First-principles data

- copper germanium telluride (010) [Imm2]/magnesium oxide (100) [Fm-3m] interface: r²SCAN+rVV10 d_min (film–substrate) 3.02 Å, interfacial dipole energy 0.514 eV
- VTc (110) [Pm-3m] on an indium oxide (110) [Ia-3] substrate: r²SCAN+rVV10 with HSE06 band edges (remark: this method failed a lab check: a barrier's change between two metals on one substrate) n-type Schottky barrier height -0.543 eV, p-type Schottky barrier height 3.15 eV
- CdSe2O5 in #15: r²SCAN+rVV10 bulk modulus K 44 GPa
- yttrium oxybromide/tin disulfide bilayer: HSE06 with r²SCAN's spin-orbit shift calculated band gap Eg of SnS2 2.46 eV, calculated band gap Eg of YOBr 5.89 eV